Within DFT (PBEsol), monoclinic MgZnHg2S4 in Cm, no. 8 is found to have an avg. NN distance at the Zn site (4 neighbors) of 2.358 Å. Within DFT (r2SCAN), Zn2Pb2AsP2Sb in C2 is found to have an avg. NN distance at the Zn site (4 neighbors) of 2.470 Å. monoclinic CaZn2Ga2N4 in Cm, no. 8 was studied in DFT (r2SCAN), where its avg. NN distance at the Zn site (4 neighbors) equals 2.086 Å. monoclinic Ag2ZnGeSeTe3 in Cm, no. 8 was studied in DFT (r2SCAN), where its avg. NN distance at the Zn site (4 neighbors) equals 2.642 Å. monoclinic SnPbZn2SeTe3 in Pm, no. 6 was studied in hybrid DFT (HSE06), where its avg. NN distance at the Zn site (4 neighbors) equals 2.629 Å. Zn3Hg3Se2S4 in Cm was studied in hybrid DFT (HSE06), where its avg. NN distance at the Zn site (4 neighbors) equals 2.425 Å. monoclinic Zn6TeS4Se in Cm, no. 8 was studied in DFT (r2SCAN), where its avg. NN distance at the Zn site (4 neighbors) equals 2.410 Å.